Formula  Space group  Theory  Result
tetragonal Sc4MnPt5  P4/mmm, no. 123  r²SCAN  EFG V_zz (Mn) 0.89 ×10²¹ V/m²; η_Q(Mn) 0.00; magnitude of the Mn quadrupole coupling constant 7.12 MHz; highest pure quadrupole resonance frequency of manganese 2.14 MHz
tetragonal SmPd2Ge2  I4/mmm, no. 139  r²SCAN  EFG V_zz (Pd) 1.84 ×10²¹ V/m²; η_Q(Pd) 0.00; magnitude of the Pd quadrupole coupling constant 29.4 MHz; highest pure quadrupole resonance frequency of palladium 8.82 MHz; EFG V_zz (Ge) 5.36 ×10²¹ V/m²; η_Q(Ge) 0.00
tetragonal BaMnSb2  I4/mmm, no. 139  r2SCAN+rVV10  EFG V_zz (Ba) -1.59 ×10²¹ V/m²; η_Q(Ba) 0.00; magnitude of the Ba quadrupole coupling constant 9.07 MHz; highest pure quadrupole resonance frequency of barium 4.54 MHz; EFG V_zz (Mn) 1.04 ×10²¹ V/m²; η_Q(Mn) 0.00
tetragonal W2AlGe3  P4mm, no. 99  r²SCAN  EFG V_zz (Al) -1.62 ×10²¹ V/m²; η_Q(Al) 0.00; magnitude of the Al quadrupole coupling constant 5.73 MHz; highest pure quadrupole resonance frequency of aluminum 1.72 MHz